Simulation summary

formula	system	functional	Bader charge of Al (ground state) [e]	change in the Bader charge of Al (from the perfect crystal) [e]
α-Al₂O₃	oxygen-silicon pair (Oᵢ–Si_Al), charge +1, atom: Al with 6 O at 1.83 to 2.25 Å, 2.9 Å from the defect	r²SCAN	2.51	0.00